We ran hybrid DFT (HSE06) on Mg incorporated on the Ge sublattice in GeSi3 (space group No. 115) (an ordered alloy) and found that its distance from the Mg atom to its nearest neighbour, Si (charge 0) is 2.56 Å, its displacement of the Mg atom from the lattice site (charge 0) is 0.03 Å, its distance from the Mg atom to its nearest neighbour, Si (charge -1) is 2.50 Å, its displacement of the Mg atom from the lattice site (charge -1) is 0.02 Å, its distance from the Mg atom to its nearest neighbour, Si (charge -2) is 2.49 Å and its displacement of the Mg atom from the lattice site (charge -2) is 0.02 Å.